First-principles data

C15H13BrN2O (P2_1)
functional: r²SCAN+rVV10
formation energy: -0.07 eV atom⁻¹

barium nickel scandium selenide BaNiScSe3 (C2/m)
functional: HSE06 hybrid DFT
computed lowest direct bandgap: 0.97 eV

Ba3 O1 Se2 (C2/c)
functional: r²SCAN+rVV10
computed energy band gap: 2.98 eV

HfZrPt4Zn2 intermetallic (P4/mmm)
functional: r2SCAN meta-GGA
reflectivity at 450 nm: 55 %
reflectivity at 550 nm: 55 %
reflectivity at 633 nm: 54 %
reflectivity at 650 nm: 54 %

titanium tantalum nitride Ti7TaN8 (Fm-3m)
functional: r2SCAN meta-GGA
formation energy: -1.84 eV atom⁻¹

cerium actinium protactinium oxide CeAcPa2O8 (I-4m2)
functional: r2SCAN meta-GGA
volume per atom: 14.3 Å³ per atom

yttrium rhodium phosphide YRh4P2 (P4_2/mnm)
functional: r2SCAN meta-GGA
volume per atom: 15.0 Å³ per atom

Au2InBi2 (P63/mmc)
functional: r²SCAN+rVV10
Au–Au nearest-neighbor distance: 2.72 Å
first-neighbor distance r(Au–Bi): 2.89 Å
first-neighbor distance r(Au–In): 3.04 Å

manganese copper antimonide Mn2CuSb3 (P-4m2)
functional: r2SCAN meta-GGA
worst-axis ρ0λ: 20.9 ×10⁻¹⁶ Ω m²

Ce1 Ge2 Hf1 O8 (I-4m2)
functional: r2SCAN meta-GGA
computed lowest direct bandgap: 2.29 eV
bandgap calculated with spin–orbit coupling (SOC): 2.14 eV

potassium aluminum phosphide K6AlP3 (P2_1/m)
functional: r²SCAN+rVV10 shifted to the HSE06 gap
computed absorption onset relative to the band gap: 0.52 eV
photon energy hν at the 10 per micron onset of direct absorption: 2.34 eV
direct contribution to the absorption coefficient at 589 nm: 3.6 per μm
ideal solar cell efficiency for a 0.5 μm thick absorber with direct absorption only: 18.7 %

F1 H3 K1 O4 P1 (P2_1/c)
functional: r2SCAN meta-GGA
mean atoms-in-molecules (AIM) charge on K: 0.91 e
mean atoms-in-molecules (AIM) charge on H: 0.69 e
mean atoms-in-molecules (AIM) charge on P: 3.88 e
mean atoms-in-molecules (AIM) charge on O: -1.51 e
mean atoms-in-molecules (AIM) charge on F: -0.80 e

MgSn2Bi (P21/m)
functional: r²SCAN+rVV10
DOS(EF): 0.34 per eV per atom

NiIrGa (C2/m)
functional: r2SCAN meta-GGA
electron occupation of the 4p subshell per gallium atom: 2.3
mean energy of the filled gallium 4p states measured from the Fermi level: -4.62 eV

PuOCl2 (Immm)
functional: r²SCAN+rVV10 shifted to the HSE06 gap
long-wavelength index of refraction: 2.02
ion-clamped dielectric constant: 4.09
refractive index at a wavelength of 589 nm: 2.12
long-wavelength birefringence: 0.411
optical anisotropy Δn (589 nm): 0.542
photon energy hν at the 1 per micron onset of direct absorption: 3.05 eV

lanthanum titanium rhodium arsenide La2TiRh3As4 (P-4m2)
functional: r2SCAN meta-GGA
average interband ε₂ between 800 and 2500 nm: 25

calcium zirconium selenide Ca6ZrSe8 (Fm-3m)
functional: GW (G0W0@r²SCAN)
computed energy band gap: 3.25 eV

magnesium cobalt phosphide Mg3Co2P2 (Cmcm)
functional: r2SCAN meta-GGA
volume per atom: 14.4 Å³ per atom

Y4Co3Ga16 intermetallic (P4/mmm)
functional: r2SCAN meta-GGA
σ_abs/V for a small spherical nanoparticle in water at λ = 400–700 nm: 9.5 μm²/μm³
σ_abs/V for a small spherical nanoparticle in water at λ = 700–1350 nm: 3.2 μm²/μm³

CaYPdGa (F-43m)
functional: r2SCAN meta-GGA
⟨V_Bader⟩(Ca): 13.4 Å^3
⟨V_Bader⟩(Y): 16.9 Å^3
⟨V_Bader⟩(Pd): 30.2 Å^3
⟨V_Bader⟩(Ga): 28.9 Å^3

Bi2 Po1 Se2 (R3m)
functional: r²SCAN+rVV10
ab-plane effective electron mass: 0.15 mₑ
c-axis electron effective mass: 0.26 mₑ

lanthanum copper tin germanide La2Cu4Sn3Ge (P-4m2)
functional: r2SCAN meta-GGA
ε1 at 633 nm: -0.20
imaginary part of the dielectric function at 633 nm: 18

N2 S1 Ti2 (P6_3/mmc)
functional: r2SCAN meta-GGA
reflectivity at 450 nm: 43 %
reflectivity at 550 nm: 42 %
reflectivity at 633 nm: 41 %
reflectivity at 650 nm: 41 %

hexagonal yttrium manganite (P6_3cm)
functional: r²SCAN+U
onset of opposite-spin states below the top of the valence band: 0.47 eV
onset of opposite-spin states above the bottom of the conduction band: 0.61 eV